Calculations on Ga substituting for Si (site 2 of 2) in HfZrSi2O8 (I-4m2) (16.7% Ga) with RPBE (remark: doubtful: the moment doesn't fit the electron count, so bands are partly filled on this k-mesh) yield a total spin magnetic moment of the cell of 0.776 Bohr magnetons and a maximum site-projected spin moment of 0.078 Bohr magnetons.

Calculations on Fe(Mg) in zinc-blende MgSe (1 in 27) with r²SCAN yield a total spin magnetic moment of the cell of 4 Bohr magnetons and a maximum site-projected spin moment of 3.445 Bohr magnetons.

Calculations on Ga(Si) in tetragonal O4SiZn2 (I-42d) (1 in 4) with GGA-PBEsol (remark: doubtful) yield a total spin magnetic moment of the cell of 0.999 Bohr magnetons.

Calculations on Mg(In) in rhombohedral GaInO3 (R32) (1 in 8) with GGA-PBEsol (remark: doubtful: the moment doesn't fit the electron count, so bands are partly filled on this k-mesh) yield a total spin magnetic moment of the cell of 0.856 Bohr magnetons and a maximum site-projected spin moment of 0.048 Bohr magnetons.

Calculations on C(P) in a sheet of BrGe2P (under +2% of biaxial strain in its plane, 1 in 8) with GGA-PBE (remark: doubtful) yield a total spin magnetic moment of the cell of 0.279 Bohr magnetons and a maximum site-projected spin moment of 0.031 Bohr magnetons.

Calculations on v(V)^× in tetragonal O10SbTaV2 (P4) (28-atom cell) with GGA-PBEsol yield a total spin magnetic moment of the cell of 5 Bohr magnetons and a maximum site-projected spin moment of 1.081 Bohr magnetons.

With GGA-PBEsol, we obtain for V(N)^× in chalcopyrite MgN2Si (32-atom cell) a total spin magnetic moment of the cell of 0.926 Bohr magnetons and a maximum site-projected spin moment of 0.112 Bohr magnetons.

With GGA-PBE, we obtain for I substituting for Te (site 2 of 5) in Li2SiMoTe6 (Cm) (1 in 18) (remark: doubtful) a total spin magnetic moment of the cell of 0.000 Bohr magnetons and a maximum site-projected spin moment of 0.441 Bohr magnetons.

Calculations on V(Pt)^× in tetragonal Cl4K2Pt (P4/mmm) (28-atom cell) with GGA-PBEsol yield a total spin magnetic moment of the cell of 2.001 Bohr magnetons and a maximum site-projected spin moment of 0.365 Bohr magnetons.

Calculations on F(O) (site 3 of 8) in monoclinic Hf2O8TiV (Pm) (1 in 16) with WC yield a total spin magnetic moment of the cell of 3 Bohr magnetons and a maximum site-projected spin moment of 1.500 Bohr magnetons.

With LDA, we obtain for Sb(Se) (next to 3 In) in rhombohedral ordered In0.5Ga0.5Se (R3m) (12.5% Sb) (remark: doubtful) a total spin magnetic moment of the cell of 0.221 Bohr magnetons and a maximum site-projected spin moment of 0.052 Bohr magnetons.

With GGA-PBEsol, we obtain for Zn(Co) (4-fold site) in orthorhombic AlCo2O4 (Imma) (1 in 8) a total spin magnetic moment of the cell of 3 Bohr magnetons and a maximum site-projected spin moment of 2.371 Bohr magnetons.

Calculations on As(Ge) in tetragonal ordered Ca2Si0.5Ge0.5 (P4/mmm) (1 in 4) with GGA-PBE (remark: doubtful) yield a total spin magnetic moment of the cell of 0.004 Bohr magnetons and a maximum site-projected spin moment of 0.000 Bohr magnetons.

With GGA-PBEsol, we obtain for Mn substituting for Cu in gamma-CuBr (F-43m) (1 in 16) (remark: doubtful: the moment doesn't fit the electron count, so bands are partly filled on this k-mesh) a total spin magnetic moment of the cell of 4.741 Bohr magnetons and a maximum site-projected spin moment of 3.910 Bohr magnetons.

With GGA-PBE, we obtain for a neutral Ge vacancy (site 2 of 2) in GeSi2N4 (Pm) (28-atom cell) a total spin magnetic moment of the cell of 3.962 Bohr magnetons.

With GGA-PBE, we obtain for In substituting for Si (site 6 of 8) in 24R-SiC (R3m) (12.5% In) (remark: doubtful) a total spin magnetic moment of the cell of 0.210 Bohr magnetons and a maximum site-projected spin moment of 0.180 Bohr magnetons.

With GGA-PBEsol, we obtain for Co(Ge)^× in rhombohedral ordered CoGe0.25Si0.75 (R3) (32-atom cell) (remark: doubtful: the moment doesn't fit the electron count, so bands are partly filled on this k-mesh) a total spin magnetic moment of the cell of 4.801 Bohr magnetons and a maximum site-projected spin moment of 1.769 Bohr magnetons.

Calculations on C substituting for N in Li4NF (I41/a) (1 in 8) with GGA-PBE yield a total spin magnetic moment of the cell of 1 Bohr magnetons and a maximum site-projected spin moment of 0.200 Bohr magnetons.

With PBE+U, we obtain for Ta(Ti) in cubic perovskite O3SrTi (1 in 7) (remark: doubtful) a total spin magnetic moment of the cell of 0.262 Bohr magnetons and a maximum site-projected spin moment of 0.041 Bohr magnetons.

With r²SCAN, we obtain for V(Ge)^× in zinc-blende Si0.5Ge0.5 (F-43m) (54-atom cell) (remark: doubtful) a total spin magnetic moment of the cell of 0.250 Bohr magnetons and a maximum site-projected spin moment of 0.020 Bohr magnetons.

Calculations on V(Se)^× (site 2 of 3) in trigonal HfSSe (P3m1) (36-atom cell) with LDA (remark: doubtful) yield a total spin magnetic moment of the cell of 0.404 Bohr magnetons and a maximum site-projected spin moment of 0.098 Bohr magnetons.

Calculations on F substituting for O (site 2 of 3) in KLaTi2O6 (Amm2) (8.33% F) with PBEsol+U (remark: doubtful: the moment doesn't fit the electron count, so bands are partly filled on this k-mesh) yield a total spin magnetic moment of the cell of 0.750 Bohr magnetons and a maximum site-projected spin moment of 0.208 Bohr magnetons.

Calculations on Bi(Si) (site 5 of 5) in monoclinic HfN8Si5 (Pm) (1 in 15) with r²SCAN yield a total spin magnetic moment of the cell of 1 Bohr magnetons and a maximum site-projected spin moment of 0.198 Bohr magnetons.

Calculations on V(Zn)^× in scheelite-type CaF4Zn (24-atom cell) with GGA-PBEsol yield a total spin magnetic moment of the cell of 2 Bohr magnetons and a maximum site-projected spin moment of 0.170 Bohr magnetons.

Calculations on Bi substituting for Sn in a sheet of SnSe2 (8.33% Bi) with r²SCAN (remark: doubtful) yield a total spin magnetic moment of the cell of 0.500 Bohr magnetons and a maximum site-projected spin moment of 0.043 Bohr magnetons.

Calculations on V(Ba)^× (site 1 of 2) in orthorhombic Ba3O9Ti2Zr (Amm2) (30-atom cell) with LDA (remark: doubtful: the moment doesn't fit the electron count, so bands are partly filled on this k-mesh) yield a total spin magnetic moment of the cell of 1.427 Bohr magnetons and a maximum site-projected spin moment of 0.195 Bohr magnetons.

With LAK, we obtain for V(S)^× (site 6 of 6) in trigonal ordered W0.5Mo0.5S1.5Te0.5 (P3m1) (48-atom cell) (remark: doubtful) a total spin magnetic moment of the cell of 0.393 Bohr magnetons and a maximum site-projected spin moment of 0.112 Bohr magnetons.

Calculations on Ga substituting for Ge (4-fold site) in SnGe4SiN8 (C2/m) (1 in 8) with GGA-PBE yield a total spin magnetic moment of the cell of 0.937 Bohr magnetons and a maximum site-projected spin moment of 0.149 Bohr magnetons.

Calculations on V(Br)^× in a sheet of Br2Cd (36-atom cell) with GGA-PBEsol (remark: doubtful: a missing or small moment may come from starting with too little spin, or none) yield a total spin magnetic moment of the cell of 0.000 Bohr magnetons and a maximum site-projected spin moment of 0.000 Bohr magnetons.

Calculations on Sb substituting for Te in In2Ga2Se3Te (P3m1) (1 in 4) with PBEsol+D3(BJ) (remark: doubtful) yield a total spin magnetic moment of the cell of 0.182 Bohr magnetons and a maximum site-projected spin moment of 0.011 Bohr magnetons.

Calculations on Sb substituting for Cd (site 6 of 6) in Cd3SSe2 (P3m1) (1 in 18) with r²SCAN (remark: doubtful: the moment doesn't fit the electron count, so bands are partly filled on this k-mesh) yield a total spin magnetic moment of the cell of 0.778 Bohr magnetons and a maximum site-projected spin moment of 0.184 Bohr magnetons.

With LDA, we obtain for V(Al)^× in hexagonal AlInO3 (P63/mmc) (30-atom cell) a total spin magnetic moment of the cell of 3 Bohr magnetons and a maximum site-projected spin moment of 0.547 Bohr magnetons.